Compound & Symmetry & System & Method & Remark & Result \\
\hline
Al(CH3)2Cl adsorbed on Al/Ni-terminated NiAl(110) precovered with 22.4 Ni per nm² & - & 0.94 nm² cell & rev-vdW-DF2 & the surface itself rearranges; the program warned about an electronic state; the layer rearranges into a higher form than its reference, and a lower one may exist & adsorbate net charge from Bader charge analysis 0.36 e; Δφ on adsorption -0.75 eV; highest harmonic wavenumber of the adsorbate 3020 cm-1 \\
Mo5Si3 & I4/mcm & W5Si3-type structure, in tension along [001], other stresses relaxed & RPBE & not checked against measurements; in r2SCAN an instability sets in before the peak & engineering strain corresponding to the ideal tensile strength 37.5 % \\
reaction ZrBr$_{4}$* + AlI$_{2}$* → AlBrI$_{2}$* + ZrBr$_{3}$* on Al-terminated D023-ZrAl$_{3}$(110) & - & - & harmonic transition-state theory on r2SCAN+rVV10//rev-vdW-DF2 & the same calculation in rev-vdW-DF2 missed its lab check on barriers; further bonds break past the saddle & log10 k$_{fwd}$ (s⁻¹ per site, unit coverages) at 200 °C 4.2; log10 k$_{fwd}$ (s⁻¹ per site, unit coverages) at 300 °C 5.7; log10 k$_{fwd}$ (s⁻¹ per site, unit coverages) at 400 °C 6.8; log10 of the site-normalized backward rate constant in s⁻¹ at unit coverages, 300 °C 9.8 \\
amorphous Al$_{2}$O$_{3}$ on an amorphous InGaZnO$_{4}$ substrate & - & Ga atom (bonded to 3 O at 1.87 to 1.96 Å and 1 Zn at 2.45 Å; 1.5 Å from the defect's centre; 0.5 Å into the amorphous InGaZnO4 from the interface) at an O vacancy (charge 0; 0.2 Å into the amorphous InGaZnO4 from the interface) in a stack & PBEsol ΔSCF on HSE06 geometries & atoms' shifts narrowly missed their lab check; one small model of the interface & E$_{B}$ − ⟨E$_{B}$⟩ for Ga 2p (average taken inside the amorphous InGaZnO$_{4}$ without the defect) -0.70 eV; initial-state contribution to the Ga 2p core-level shift relative to the mean line position inside defect-free amorphous InGaZnO$_{4}$ -0.26 eV; screening contribution to the Ga 2p binding-energy shift with respect to the average inside the a-InGaZnO$_{4}$ without the defect -0.44 eV \\
w-aluminium nitride & - & Ti–H defect pair (Ti$_{\mathrm{Al}}$–H$_{\mathrm{i}}$), charge -2, spin 1, about Cs symmetry, nucleus: Al with 4 N at 1.85 to 1.90 Å, 3.13 Å from the atom with the most spin & DD-PBE0 on HSE06 geometries & - & ²⁷Al quadrupolar coupling constant -3.46 MHz; site spin magnetisation (Voronoi-cell integration) 0.008 electrons \\
Ti_Zn-doped Zn$_{2}$SnO$_{4}$ (P$_{4122}$) at 3.12% Zn-site occupancy, 7.7×10²⁰ cm⁻³ & - & periodic array of neutral dopants, site beside 6 O, at the undoped r2SCAN lattice, no spin-orbit coupling & TASK on r2SCAN geometries & not checked against measurements & ⟨E⟩ − E$_{VBM}$ of the lowest minority-spin Ti d conduction-band level 5.06 eV; lower edge of the lowest minority-spin Ti d band in the conduction band relative to the VBM 4.85 eV; maximum energy of the lowest minority-spin Ti d-like conduction-band resonance above E$_{VBM}$ 5.42 eV; electron filling of the lowest spin-minority Ti d-derived level in the conduction band 0.0 %; Ti site-projected fraction of the lowest minority-channel Ti d-like CB state 65 % \\
Si(100)-(2×1), with one NH2 and one H on each dimer, and every NH2 on the same side of the row & - & band of the Si-N stretch of NH bonded to Mo and Si (mixed with the Mo-N stretch of NH bonded to Mo and Si; the lower in wavenumber of 2 such; one mode per cell) at the reacting site after the step N-H* + MoO2Cl2 → N-MoO2Cl* + HCl, 1.2 nm² cell & PBEsol & the product may have lower forms & average length of the stretching bonds 1.779 angstrom \\
Pt$_{2}$Al$_{3}$ intermetallic & #164 & free-standing (0001) slab, 2.08 nm thick,, 20 atomic layers, both faces Al-terminated and cut 0.97 Å above the next Pt layer & RPBE on rescaled r2SCAN geometries & not checked against measurements & E − E$_{bulk}$ per atom at 0 K 0.131 eV per atom; effective surface energy γ$_{eff}$ at 0 K (excess energy per nominal area) 1.33 J m-2 \\
interstitial H near the interface of orthorhombic HfO2(100) on amorphous SiO2 & - & 1.8 Å into the amorphous SiO2 from interface 1, bonded to 1 O at charge +1, bonded to 1 Si at charge -1 & HISS & one site in one model; the same calculation in HSE06 missed its lab check & ε(+1/-1) − E$_{VBM}$ (orthorhombic HfO$_{2}$) 4.37 eV \\
Hf$_{0.5}$Zr$_{0.5}$O$_{2}$:Sr (Pca2₁, 3.12% cation-site substitution, 1.56% of O sites vacant for charge balance) & - & (111) film at +2% biaxial strain, one quasi-random Zr16Hf15SrO63 cell, uniform polarization reversal through the tetragonal structure & HSE06 on r2SCAN+rVV10 geometries & the tetragonal structure is no minimum here, so the path may pass by others & theoretical band gap (at the transition state) 5.50 eV \\
single cobalt adatom at a close-packed step of Au(100) & - & - & transition-state theory on RPBE with r2SCAN+rVV10's prefactor & the same calculation in r2SCAN+rVV10 missed its lab check on barriers & jump rate per path parallel to the step at its foot, 25 °C 7400 s⁻¹; jump rate per path parallel to the step at its foot, 100 °C 430000 s⁻¹; jump rate per path parallel to the step at its foot, 250 °C 4.5e+07 s⁻¹; jump rate per path parallel to the step at its foot, 400 °C 5.9e+08 s⁻¹ \\
hydroxylated α-cristobalite SiO$_{2}$(101) (single silanols, 4.9 OH/nm²) & - & band of the skeletal bend at CH bonded to two C and Ir (mixed with the skeletal bend at Ir bonded to four C and O; the 3rd highest in wavenumber of 4 such; one mode per cell) at the reacting site after the step O-H* + Ir(MeCp)(chd) → O-Ir(chd)* + MeCpH (chd = 1,3-cyclohexadiene), 1.6 nm² cell & PBEsol & such values missed their lab check in r2SCAN+rVV10; the product may have lower forms & ω$_{harm}$ 498 cm-1 \\
substrate-free ZrO$_{2}$ film 6 cation layers thick, cut parallel to the (101) plane of the tetragonal P42/nmc crystal & - & indexed on a 3.6 × 3.6 × 5.2 Å cell, bare, doped with 1 Al for Zr and 1 F for O per 45 Å² cell, dopants in the second cation layer & r2SCAN+rVV10 & not checked against measurements & E$_{sol}$(Al) per Al, corundum and HF absorbed, monoclinic ZrO$_{2}$ and H$_{2}$O expelled -0.048 eV per Al; dopant-induced shift in the vacuum-level step ΔE$_{vac}$ (dopant side minus far side) -0.04 eV \\
Sn_Ga substitutional defect near the amorphous SiO$_{2}$–amorphous InGaZnO$_{4}$ interface, model 2 & - & 4.8 Å into the amorphous InGaZnO4 from interface 1, at a site bonded to 5 O, Fermi level at the VBM of amorphous InGaZnO4, against grey Sn and α-Ga & HSE06 & one site in one model; a hybrid's energy for a metal is a doubtful reference; not checked against measurements & defect formation energy in charge state +1 -1.24 eV \\
alpha-Al2O3 & R-3c & Pd on Al's site, charge -1, spin 1, about C3 symmetry, nucleus: Pd with 6 O at 2.07 to 2.18 Å, part of the defect and with the most spin & HSE06 & transition-metal guests' couplings missed their lab check; the orbital term is left out, and may be large & dipolar ¹⁰⁵Pd hyperfine coupling constant T (A∥ = A$_{iso}$ + 2T) 2.39 MHz \\
reaction HI* + O* → OH* + I* on Si/Ti-terminated Ti$_{5}$Si$_{3}$(0001) & - & - & RPBE//rev-vdW-DF2 & not checked against measurements; the program warned about an electronic state; an adsorbed atom has sunk below the surface & energy of reaction with all species adsorbed separately -1.30 eV \\
gaseous PtMe2 & - & name: dimethylplatinum & G0W0@ωB97X-D3(BJ)//ωB97X-D3(BJ) & not checked against measurements & ionization energy of occupied level 1, counted from the highest, degenerate levels grouped 8.3 eV; ionization energy of occupied level 2, counted from the highest, degenerate levels grouped 8.9 eV; ionization energy of occupied level 3, counted from the highest, degenerate levels grouped 9.2 eV; ionization energy of occupied level 4, counted from the highest, degenerate levels grouped 11.7 eV; ionization energy of occupied level 5, counted from the highest, degenerate levels grouped 12.0 eV; ionization energy of occupied level 6, counted from the highest, degenerate levels grouped 14.1 eV \\
hydroxylated wurtzite ZnO(10-10), with 3.0 terminal OH, 3.0 bridging OH and 3.0 H2O per nm² & - & N atom (in C8H24N4Ta; bonded to 2 C and Ta; one of 4 alike) of the adsorbed product of the step O-H* + Ta(NMe2)5 → O-Ta(NMe2)4* + HNMe2, coverage 0.75 per nm² & HSE06 ΔSCF on r2SCAN+rVV10 geometries & its lab check passed, but had no case like this; the product may have lower forms & BE(N 1s) relative to E$_{vac}$ of the surface prior to adsorption (single-line experimental calibration) 402.31 eV \\
a-Ga$_{2}$O$_{3}$ & - & O atom (bonded to 3 Ga; 2.23 Å from the defect) at an O vacancy (charge +2; the missing O was bonded to 3 Ga; nearest metals Ga at 2.2 Å, Ga at 2.5 Å, Ga at 2.5 Å, Ga at 3.0 Å and Ga at 3.6 Å) & r²SCAN & such values missed their lab check; a learned potential made the glass & C_Q(¹⁷O) 6.76 MHz; quadrupolar asymmetry 0.17 \\
O$_{2}$* → 2 O* on dmbd-precovered Ru(10$\bar{1}$5) (1.2 dmbd nm⁻²) & - & 1.69 nm² cell, dmbd: 2,3-dimethylbutadiene & rev-vdW-DF2 & this method missed its lab check on clean surfaces' barriers; any barrier to entering the layer is left out & energy of the activated complex relative to the reactant in the gas phase -2.89 eV \\
dangling bond of Si3≡Si• type near the Si(001)/HfO$_{2}$ interface & - & 0.6 Å into the Si from interface 1, the upper (001) face of Si against HfO2, total charge 0, reaction: Si-H + H2O → Si-OH + H2 & RPBE & one path at one site in one model; not checked against measurements & initial-state energy relative to the isolated neutral passivated site and gas-phase H$_{2}$O 0.75 eV; transition-state energy relative to the isolated neutral passivated site and gas-phase H$_{2}$O 2.34 eV; final-state energy minus the summed energies of the separate neutral passivated site and gas-phase H$_{2}$O molecule 0.82 eV \\
BP (F-43m) with Be on 6.25% of the B sites (2.7×10²¹ cm⁻³) & - & periodic array of neutral dopants, at the undoped r2SCAN lattice, no spin-orbit coupling & HSE06 on r2SCAN geometries & not checked against measurements; the Fermi level is uncertain & E$_{V}$ − E$_{F}$ 0.526 eV; E$_{CBM}$ − E$_{F}$ 2.302 eV \\
Co-for-Ti substitutional defect at the coincidence heterointerface between C54 TiSi$_{2}$(001) and Si-terminated 3C-SiC(111) & - & substituting for Ti 1.5 Å from the interface plane, one solute atom per 0.59 nm², matched at 3:7 surface cells, rotated by 10.7°, SiC strained by 1.6% and 1%, with a the shortest axis and c the longest & r²SCAN & not checked against measurements; an idealized interface, with no sites tried inside the SiC; the solute relaxes over 1 Å off that site & bulk-to-segregation-site energy difference for the solute, substitutional in bulk TiSi$_{2}$ as reference (negative = exothermic segregation) -1.03 eV \\
m-ZrO$_{2}$($\bar{1}$11) fluorinated to 18.0 F per nm² & - & reaction Zr* + F* + SiCl4(g) → ZrCl* + SiFCl3(g) at a top Zr atom (originally bonded to 6 F; already out on the surface, 6.4 Å from its lattice site), in a rebuilt form of the surface, 1.33 nm² cell & HSE06-D3(BJ)//r2SCAN+rVV10 & not checked against measurements; the surface has many rebuilt forms, and lower ones may exist; the surface is metastable, as it has a lower form & energy of reaction for ligand uptake -0.29 eV \\
bare tetragonal SrTiO3(001), TiO2-ended & - & ordered monolayer of the thiol C4H10S (R-SH → RS* + H*, R = butyl, H* on a surface anion), 4.95 molecules per nm², 3 per cell & r2SCAN+rVV10 on rev-vdW-DF2 geometries & this kind of calculation missed its lab check; such changes were mostly too negative; protons moved, so the layer isn't quite the equation's product & work function change upon coating (vacuum level shift, no band bending) -0.14 eV \\
reaction Si3H8* → SiH3SiH2SiH2* + H* on Si-terminated PtSi(011) (axes b < a < c) precovered with 4.4 PF3 per nm² & - & 1.58 nm² cell & rev-vdW-DF2 & this method missed its lab check on clean surfaces' barriers; the layer has a lower arrangement that the search missed; the search may have missed a lower arrangement of the layer; the saddle is mainly another motion than the bond's breaking & activation energy from the adsorbed reactant 0.49 eV; energy of the activated complex relative to the reactant in the gas phase -0.02 eV \\
N-on-O substitutional defect near the amorphous HfO$_{2}$/amorphous InGaZn$_{4}$O$_{7}$ heterointerface & - & 4.0 Å into the amorphous InGaZn4O7 from interface 2, at a site bonded to 1 Ga + 2 Zn, Fermi level at the VBM of amorphous InGaZn4O7, against N2 molecules and O2 molecules & HISS & one site in one model; not converged with the cell's size; not checked against measurements & defect formation energy in charge state +2 -0.39 eV; defect formation energy in charge state -1 7.32 eV \\
Ge on Ga's site with added H near the interface of Si3N4 on the polar faces of GaN & - & 3.2 Å into the GaN from interface 1, the Ga face, (0001), of GaN against Si3N4 & HSE06 & one site in one model; shallow levels aren't counted; the passivant doesn't stay bonded at the defect & stable charge state at the VBM of GaN 2 e; stable charge q at the GaN conduction-band edge Fermi level position 0.00 e \\
initially bare Mo(110), then modified (added Br: 7.2 per nm²) & - & recoil ejection of MoBr2 from the surface, kick along the outward normal to the group MoBr2 as a whole with ligands that it shared with its neighbours, which has 10 Mo-Mo and 4 Br-Mo bonds to the surface and whose Mo lies 2.08 Å below the highest atom, 0.84 nm² cell at 0 K & r2SCAN molecular dynamics & this method missed its lab check on differences between elements' cohesive energies; the threshold for a recoil of one of its atoms alone could be quite different & recoil ejection threshold 9.39 eV; threshold recoil energy normalized to the frozen-atom removal energy 0.99 \\
protolysis RuOF$_{4}$ + CH$_{3}$CH(CH$_{3}$)OH → RuO(CH$_{3}$CH(CH$_{3}$)O)F$_{3}$ + HF (gas phase) & - & - & PBE0-D3(BJ)//ωB97X-D3(BJ) & the same calculation in ωB97M-V missed its lab check on transition metals' reaction enthalpies & ΔH$_{rxn}$ at 298 K -59.2 kJ/mol \\
GaN (gallium(III) nitride) & #186 & F interstitial at a threading edge dislocation, Burgers vector 1/3⟨11-20⟩, line along [0001], glide plane (1-100), core structure: 8 ring, one defect per 10.4 Å of line & HSE06 on r2SCAN geometries & not checked against measurements & ground-state charge of the core-segregated defect with E$_{F}$ at the middle of the band gap -1 e; equilibrium charge state q in the bulk for E$_{F}$ = E$_{VBM}$ + E$_{g}$/2 -1 e; charge transition level ε(+1/0) at the dislocation core, relative to the bulk VBM 0.84 eV; charge transition level ε(0/-1) at the dislocation core, relative to the bulk VBM 1.28 eV; (+3/+2) transition level above the bulk valence band maximum for the defect in bulk material 0.51 eV; (+2/-1) transition level above the bulk valence band maximum for the defect in bulk material 0.94 eV \\
chlorinated monoclinic HfO$_{2}$($\bar{1}$11) with 2.3 terminal Cl per nm² and 6.9 bridging Cl per nm² & - & recoil ejection of HfCl3 from the surface, kick along the outward normal to the group HfCl3 as a whole with ligands that it shared with its neighbours, which has 4 Hf-O and 5 Cl-Hf bonds to the surface and whose Hf lies 2.16 Å below the highest atom, 1.31 nm² cell at 0 K, one trajectory after a recoil of 17.21 eV & r2SCAN molecular dynamics & may be off, as the trajectory didn't conserve energy well & potential energy change at 15.9 fs 2.07 eV; potential energy change at 32.57 fs 4.05 eV; potential energy change at 52.89 fs 5.78 eV; potential energy change at 73.44 fs 6.88 eV; potential energy change at 97.57 fs 8.46 eV; potential energy change at 124.53 fs 10.06 eV \\